orthorhombic W8N (Fmm2) / r²SCAN / magnetic moment per atom 0.00 μB/atom